monoclinic MnFe3B4 [Cm, no. 8]
functional: HISS
calculated VBM–CBM gap: 0.00 eV

orthorhombic MgIr2Sn2 [Pmmn, no. 59]
functional: rev-vdW-DF2
remark: doubtful: it includes the strain energy of another functional's geometry
E_f: -0.07 eV atom⁻¹